Computed values

- Pt₂Rb₃KH₄ (space group P4̄m2, No. 115): PET-OMAD-S (machine-learned potential) enthalpy of formation -0.3 eV atom⁻¹
- InNiPdTi (space group F4̄3m, No. 216): MACE-MPA-0 (machine-learned potential) enthalpy of formation -0.4 eV atom⁻¹